Calculated properties

| crystal | space group | system | method | remark | result |
|---|---|---|---|---|---|
| hydroxylated α-Al2O3(0001) termination with 15.3 μ-OH/nm² | - | C atom (in C4H10AlO4; bonded to H, O and 2 C) of the adsorbed product of the step O-AlMe(OiPr)* + O3 → O-Al(OiPr)(OOOMe)* (earlier: AlMe2(OiPr) monomer binds at O-H and loses Me as CH4), coverage 0.73 per nm² | r²SCAN on r²SCAN+rVV10 geometries | the product may have lower forms | ground-state partial charge on C from Bader analysis 0.59 e; final-state Bader charge of C, including the core-hole charge -0.51 e; Bader electrons gained by the adsorbate upon core-hole creation (overestimates the charge transfer) 0.09 |
| GaN (gallium nitride) | P6_3mc, hexagonal | N recoil, wurtzite structure, bonded to 4 Ga, 192-atom cell at 0 K, kicked along [0.19 0.81 -1 0.17], 14° from pointing at a bonded neighbour, on a line that passes 0.5 Å from the Ga atom 1.9 Å ahead, one trajectory after a recoil of 20.6 eV | r²SCAN molecular dynamics | - | instantaneous KE of the primary recoil (t = 26.71 fs) 2.82 eV; instantaneous KE of the primary recoil (t = 39.01 fs) 1.87 eV; instantaneous KE of the primary recoil (t = 57.66 fs) 0.53 eV; instantaneous KE of the primary recoil (t = 88.88 fs) 0.42 eV; instantaneous KE of the primary recoil (t = 130.99 fs) 0.54 eV; instantaneous KE of the primary recoil (t = 197 fs) 0.07 eV |
| alpha-quartz SiO2 | P3221 | Hf on Si's site next to interstitial O, in its lowest form at each charge | HSE06 hybrid DFT | the supercell may bias an open shell's anisotropy; not checked against measurements | ΔE^f (q = -1, E_F = E_v, hydrostatic, ΔV/V_0 = -1.5%) 100 meV; ΔE^f (q = -1, E_F = E_v, hydrostatic, ΔV/V_0 = +1.5%) -95 meV; ΔE_form (-2% biaxial strain, (001) plane, q = -1, E_F at VBM) 252 meV; ΔE_form (+2% biaxial strain, (001) plane, q = -1, E_F at VBM) -227 meV; E_form(ε = -1%) − E_form(ε = 0), uniaxial σ ∥ [100], q = -1, E_F = E_V, lowest-energy orientation 13 meV; E_form(ε = +1%) − E_form(ε = 0), uniaxial σ ∥ [100], q = -1, E_F = E_V, lowest-energy orientation -95 meV |
| gaseous Sn(dmae)2 | - | name: bis(2-dimethylaminoethoxo)tin | G0W0@ωB97X-D3(BJ)//ωB97X-D3(BJ) | - | ionisation energy of occupied level 1, counted from the highest, degenerate levels grouped 7.4 eV |
| diamond-cubic germanium | Fd-3m, cubic | C_Ge–P_Ge complex, at the measured lattice, charge -1, C3v symmetry, atom: the defect's C, with 3 Ge as neighbours | r2SCAN meta-GGA | - | on-site force constant along the stiffest axis (all other atoms fixed) 19.0 eV/Å²; on-site force constant along the intermediate principal axis (all other atoms fixed) 18.9 eV/Å²; smallest eigenvalue of the on-site force-constant matrix with all other atoms held fixed 1.90 eV/Å² |
| β-Si3N4(0001) with 6.0 Si–H bonds and 6.0 NH groups per nm² | - | one impact of a neutral 25 eV Ar atom, incident along the normal, on a line that passes 0.10 Å from H 0.6 Å above the top and 0.53 Å from N 0.2 Å below the top, slab at 0 K, depths below the host's highest atom, negative above it | r²SCAN molecular dynamics | one trajectory, not a mean | depth of the incident particle at 1.2 fs -3.58 Å; depth of the incident particle at 7.1 fs -2.93 Å; depth of the incident particle at 13 fs -2.29 Å; depth of the incident particle at 19.8 fs -1.59 Å; depth of the incident particle at 26.2 fs -1.09 Å; depth of the incident particle at 28.6 fs -0.93 Å |
| ZrSiO4 | I41/amd | Y on Zr's site next to Y on Zr's site, in its lowest form at each charge | HSE06 hybrid DFT | the supercell may bias an open shell's anisotropy; not checked against measurements | lowest eigenvalue of the elastic dipole tensor in charge state -1, with the Fermi level at the VBM (positive for lattice expansion) 22.7 eV; second-largest principal value of the elastic dipole tensor P_ij at q = -1 with the Fermi level at the valence band edge (positive sign for expansion) 25.3 eV; largest principal value of the elastic dipole tensor in charge state -1 with the Fermi level at the VBM (positive for lattice expansion) 26.3 eV |
| AlH(CH3)2* → Al(CH3)2* + H* on Cl-precovered, Al-terminated RuAl(100) (5.6 Cl/nm²) | - | 1.07 nm² cell | harmonic transition-state theory on RPBE//rev-vdW-DF2 | the barrier may be too high, as the path starts above the reactants' lowest state; the search may have missed a lower arrangement of the layer | log10(k_f/s⁻¹) at 200 °C 5.1; log10(k_f/s⁻¹) at 300 °C 6.7; log10(k_f/s⁻¹) at 400 °C 7.7; log₁₀(k_−1/s⁻¹), reverse step, per site with θ = 1 for each reacting adsorbate, T = 300 °C 4.7; log10(s_r) at 300 °C, with s_r the reactive sticking coefficient without blocking by the layer -5.2 |
| HfO2/SiO2 on Si0.75Ge0.25(001) strained to Si | - | added F atom (bonded to 1 Si at 1.60 Å; 0.4 Å into the amorphous SiO2 from the Si0.75Ge0.25/SiO2 interface at the channel's upper face) at a Si dangling bond (backed by one Ge, one O and one Si) with added F (charge 0; 0.2 Å into the Si0.75Ge0.25 from the Si0.75Ge0.25/SiO2 interface at the channel's upper face) in a stack | r²SCAN ΔSCF on HSE06 geometries | atoms' shifts narrowly missed their lab check; one small model of the interface; the alloy is an ordered stand-in | F 1s BE referenced to the Si0.75Ge0.25 VBM (calibrated to a single experimental peak) 685.72 eV |
| ordered PbZr0.5Ti0.5O3 | R3m, rhombohedral | Fe_i center | DD-RSH-CAM | a lower state may be missing; less sure for a partly filled d or f shell; a charge may not be stable; an unsure finite-size correction; this method missed its lab check | transition level (5+/6+) above E_v 0.23 eV; transition level (5+/6+) below E_c 4.18 eV |
| amorphous InGaZnO4 quenched at 270 K/ps | - | O atom (neighbours Ga at 1.88 Å (which has 5 O), In at 2.01 Å (5 O), In at 2.09 Å (6 O)), defect-free, quenched sample 8, rearranged to a lower form, 1 eV broadening, energy scale calibrated to ZnO's measured peak | r²SCAN with a full core hole | not checked against measurements; a learned potential made the glass | absolute height of the 1st of 4 peaks in the oxygen K-edge absorption spectrum 0.62 Mb; σ_abs at O K-edge peak 2 of 4 0.77 Mb; σ_peak (O K-edge XAS, peak 3 of 4) 0.79 Mb; cross section at the 4th of 4 maxima in the O K-edge XANES 0.44 Mb |
| gas-phase ligand exchange Mo(CH2CHCH2)Cp(CO)2 + Al(C2H5)3 → Mo(C2H5)Cp(CO)2 + Al(CH2CHCH2)(C2H5)2 | - | - | ωB97X-D3(BJ) | - | change in entropy from reactants to products at 298 K and 1 bar 5.1 J/(mol K); ΣZPE(products) − ΣZPE(reactants) -1.2 kJ/mol |